DFT results

When the Na_Rh defect in Cl7RhSe2 in P2_1/c is calculated with r2SCAN+rVV10, against HSE06's band edges, the defect's acceptor level, above the valence-band top is 2.11 eV and the defect's deepest level, from the nearer band edge is 1.14 eV.
We ran r2SCAN on InPm2Te in Cmcm (remark: 4f moments left out) and found that its net magnetic moment is 0.0 μB/atom.
When the Cu13Pd2(221) surface in P-1 is calculated with r2SCAN, the surface energy is 1.5 J/m2.
When Al4AsP3 in Amm2 is calculated with derived from HSE06, and from the study of doping limits (r2SCAN+rVV10, against HSE06's band edges), the span between the two doping limits is 3.16 eV.
We ran r2SCAN on Sr5Cr5O14 in R-3m and found that its shear modulus is 70 GPa and its Young's modulus is 179 GPa.
We ran HSE06 on Ag2VO2(AsO4) in P-1 and found that its computed least direct gap is 2.96 eV and its computed band gap with spin-orbit coupling is 2.88 eV.
We ran r2SCAN+rVV10 on the neutral V_Sb defect in trigonal GeSb4Te7 and found that its change of the net moment by a vacancy is 0.00 μB.
When Li2Ca3Zn2P4 in P-3m1 is calculated with r2SCAN+rVV10, the density is 3.10 g/cm³, the energy above competing phases is 28 meV/atom and the cohesive energy is 3.51 eV/atom.
We ran r2SCAN on CdHf23N12 in Pmm2 (spin-unpolarized) and found that its density is 13.10 g/cm³, its cohesive energy is 6.94 eV/atom and its states at Fermi level is 0.345 per eV per atom.
When Ba2S3 in I4_1md is calculated with evGW0, the computed band gap is 3.6 eV.
When the O4Pd3Sr(221) surface in Pm-3n is calculated with r2SCAN, the surface energy is 1.5 J/m2.
We ran r2SCAN on O16TcZn15 in Cm and found that its density is 5.75 g/cm³, its energy above competing phases is 91 meV/atom and its cohesive energy is 3.83 eV/atom.
When Ba2CdSe3 in Pnma is calculated with HSE06, the computed band gap is 2.6 eV.
When Ba2BiLuO6 in R-3 is calculated with r2SCAN, the density is 8.09 g/cm³, the energy above competing phases is -98 meV/atom and the cohesive energy is 5.45 eV/atom.
We ran r2SCAN, by a search for non-collinear orders on L12 GeMn3 in Pm-3m and found that its net moment with spins free to turn is 3.68 μB per formula unit.
When Co3In2O8 in C2/m is calculated with r2SCAN+U, the volume is 10 Å³/atom.
When the (001) surface of Nb2PtTe6 in C2/m is calculated with r2SCAN+rVV10, the surface energy is 0.3 J/m2.
When Ga3AlO6 in P-1 is calculated with r2SCAN, the density is 5.42 g/cm³, the energy above competing phases is 3 meV/atom and the cohesive energy is 5.30 eV/atom.
We ran r2SCAN on the CoIr(0001) surface in P-6m2 and found that its adsorption energy of H by r2SCAN is -0.716 eV.
When the Cu2Li5Ni3O10(011) surface in P-1 is calculated with r2SCAN, the surface energy is 1.3 J/m2.
When the Ge2LuNi2(001) surface in I4/mmm (spin-unpolarized) is calculated with r2SCAN, the surface energy is 1.5 J/m2.
We ran r2SCAN on HfRhSi in Pnma and found that its bulk modulus is 203 GPa.
When C5Ta6 in C2/m is calculated with r2SCAN, the volume is 12 Å³/atom.
When ordered Cd0.2Zn0.8Se in I-4m2 is calculated with r2SCAN, the bulk modulus is 62 GPa.